DFT results

Crystal; Space group; System; Theory; Result
Sc3Ge7; Cmmm; (131) surface; r²SCAN+rVV10; surface energy 1.10 J/m^2
Ca3Al8IrO16; Cm; -; r2SCAN; average volume per atom 10.3 Å3/atom
trigonal MgZn₄Te₅; P3m1, #156; (101̄0) slab; r2SCAN; surface energy 0.28 J/m^2
Y3Zr2N4; C2/m; rich: N; r2SCAN; "E_surf for the lowest-energy termination of the most easily formed face in the N-rich limit 1.26 J/m^2; work function Φ for the most stable facet and termination at the N-rich limit 2.71 eV"
monoclinic Hf₂Zr₂Co₂In₅; P2/m, #10; -; r2SCAN; "surface energy of the most stable facet and termination 0.93 J/m^2; work function of the most stable termination of the lowest-energy surface 4.09 eV"
cubic IrBe₄Al; F4̄3m, #216; -; r²SCAN+rVV10; magnetic moment per atom 0.00 Bohr magnetons per atom
tetragonal MgCdTe₂; P4̄m2, #115; (001) slab; r2SCAN; surface energy 0.37 J/m^2
rhombohedral HgGa₄P₄Se; R3m, #160; (0001) slab; r²SCAN+rVV10; surface energy 0.95 J/m^2
c-BP; -; -; the study of doping limits (r²SCAN+rVV10, against HSE06's band edges); "n-type pinning energy below the CBM -1.00 eV; p-type doping limit relative to the valence band maximum -0.96 eV; lower of the n-type and p-type doping limits -1.00 eV"
monoclinic CaC; C2/m, #12; scheme: MBD-FI, parts: layers; the tool for HSE06 with many-body dispersion; HSE06 interlayer binding energy without van der Waals correction 64.8 meV/Å²
rhombohedral HgCdTe₂; R3m, #160; -; r²SCAN+rVV10; average volume per atom 34.7 Å3/atom
tetragonal Cu₂CrSe₄; P4̄2m, #111; -; r²SCAN+rVV10; "shear modulus 16 GPa; Young's modulus of elasticity 40 GPa"